First-principles data

dissociation of adsorbed NHNH into adsorbed NHN and H on Rh(100) / harmonic transition-state theory on r2SCAN+rVV10//rev-vdW-DF2 (remark: the same calculation in rev-vdW-DF2 missed its lab check on barriers) / 200 °C forward rate constant, log10(k/s⁻¹): 2.5 / 300 °C forward rate constant, log10(k/s⁻¹): 4.5 / 400 °C forward rate constant, log10(k/s⁻¹): 5.8 / lg(k_rev/s⁻¹) at 300 °C, site-normalised, unit coverages: 3.2 / log10 of the reactive sticking probability at 300 °C: 0.0